InGaAlN3 (Cm) / PET-MAD-S 1.6 (machine-learned potential) / volume per atom 12.3 Å3/atom
MgZn2S3 (Cm) / HSE06@PBE / theoretical largest Eg near the Fermi energy 3.359 eV / theoretical gap between the highest occupied and lowest unoccupied levels 3.359 eV